Simulation summary

ZrAgGe2 (space group P4/nmm) / DFT (PBEsol) / incompressibility 122 GPa
MoP₂ (space group C2/m) / DFT (PBEsol) / Debye temperature (elastic) 618.5 K
Pd₅Co (space group R32) / PET-OMat-S (machine-learned potential) / E_form 0.04 eV per atom
MoTaCN (space group P3m1) / DFT (PBEsol) / average volume per atom 10.5 A^3/atom